DFT results

When the reaction MoCl* + H* → Mo* + HCl* on Mo/N-terminated β-Mo2N(001) is calculated with RPBE//rev-vdW-DF2 (remark: this method puts whole depositions too far uphill), the reaction energy E_rxn, non-interacting separate adsorbates is 2.55 eV.
When P21/c ZrO2 with 6.25% of the cations replaced by Yb, charge-balanced by O vacancies at 1.56% site concentration (stress-free, one quasi-random Zr30Yb2O63 cell) is calculated with LDA, the one third of the trace of the static dielectric tensor at fixed strain is 19.1, the smallest principal value of ε_r^S (static) is 15.8, the intermediate principal static κ at fixed strain is 19.8 and the largest principal static dielectric constant at fixed strain is 21.5.
We ran ωB97M-V//ωB97X-D3(BJ) on the removal of one fluorine atom from an isolated SbF4 molecule to leave SbF3 (remark: not checked against measurements) and found that its bond dissociation energy at 0 K is 1.63 eV.
When gaseous Cr2F4O4 in the saturated vapor over solid CrO2F2 (layered structure, space group P21/c, 4 formula units per primitive cell) is calculated with rev-vdW-DF2 (remark: this method missed its lab check on differences between like compounds; melting and decomposition are ignored; the volume may be wrong, to judge by measurements; the crystal's bond lengths may be wrong, to judge by measurements; this functional's sublimation energies depend on the pseudopotentials), the amount fraction at the temperature at which the equilibrium vapour pressure is 1 Torr is 2.7e-36.